LaYO3(100)/VFeSb(110) | r²SCAN+rVV10 | work of separation: 2.09 J/m2 | shortest film–substrate distance: 1.84 Å | interface dipole (ID): -1.39 eV
I41md TaAs(101) on P21/c SrBiO3(10-1) | r²SCAN+rVV10 | shortest film–substrate distance: 1.91 Å | interface dipole (ID): 0.58 eV
In(101) in contact with MgWO4(010) | r²SCAN+rVV10 | interfacial separation: 2.82 Å
HgIn(10-14)/Ca3WO6(001) | r²SCAN+rVV10 | shortest film–substrate distance: 2.15 Å | interface dipole (ID): 1.81 eV
largely disordered LuRh on amorphous HfSiO4 | DFT-r2SCAN (remark: a learned potential made the glass; this method failed its lab check) | effective work function (EWF): 3.919 eV
interface of β-Al1.25In0.5Ga0.25O3 with β-(AlxGa1−x)2O3 (x = 0.25), strained to β-Al1.25In0.5Ga0.25O3 (010) | a dielectric-dependent hybrid+SOC | electron barrier from β-Al1.25In0.5Ga0.25O3 into β-Al0.5Ga1.5O3: 0.041 eV | computed band gap of β-Al1.25In0.5Ga0.25O3: 5.591 eV | computed band gap of β-Al0.5Ga1.5O3: 5.400 eV
c-BN(110) contacted by Au3In | r²SCAN with HSE06 band edges (remark: this method failed its lab check) | Schottky barrier Φ_n: 1.79 eV | Schottky barrier Φ_p: 3.99 eV
NiSi on Si(001), with segregated S | DFT-r2SCAN | areal energy density of the interface: 1.24 J/m2
Cu(001) in contact with Ni2B(101) | r²SCAN+rVV10 | work of separation: 3.89 J/m2 | interfacial work of adhesion (bounded above by 2γ of the metal): 3.89 J/m2 | wetting angle: 23 degrees | interfacial separation: 1.70 Å
Hf(0001)/CaMg2Bi2(0001) | r²SCAN+rVV10 with HSE06 band edges (remark: this method failed a lab check: a barrier's change between two metals on one substrate) | Schottky barrier Φ_n: 0.42 eV
Ta2C(0001)/MnPS3(001) | r²SCAN+rVV10 | shortest film–substrate distance: 2.36 Å | interface dipole (ID): -0.40 eV
monolayer ZrSe3 on Pd(111) | r²SCAN+rVV10 (remark: the sheet didn't stay whole) | unrelaxed work of separation W_sep: 1.781 J/m2 | interfacial spacing: 2.237 Å | work function Φ of the contact: 5.360 eV | E_vac(with sheet) − E_vac(without sheet): -0.370 eV
Cmcm TiSi2(010) on Im-3m V(110) | r²SCAN+rVV10 | work of separation: 5.52 J/m2 | shortest film–substrate distance: 2.47 Å | work function difference (TiSi2 minus V): 0.28 eV
Ir2Si(010)/rhombohedral Al2O3(11-23) | r²SCAN+rVV10 | shortest film–substrate distance: 1.76 Å | interface dipole (ID): 1.51 eV
BeSe(110)/Ca3Ti2O7(100) | r²SCAN+rVV10 | work of separation: 1.00 J/m2 | shortest film–substrate distance: 1.55 Å | interface dipole (ID): 3.24 eV
Pd(111) in contact with β-gallia-type Al2O3(100) | r²SCAN+rVV10 with HSE06 band edges | Schottky barrier Φ_n: 3.28 eV